DFT (r2SCAN) predicts that AgCuMg$_2$ (space group P4/mmm) has an E$_f$ of -0.13 eV/atom. DFT (r2SCAN) gives GdSb$_2$O$_4$I (space group P4/mmm) an E$_f$ of -2.01 eV/atom. DFT (r2SCAN) gives PdNi$_2$Co$_3$ (space group C2/m) an E$_f$ of 0.04 eV/atom. r2SCAN+rVV10 predicts that YLi$_2$Cs$_3$Br$_9$ (space group P$\bar{3}$m1) has an E$_f$ of -1.86 eV/atom.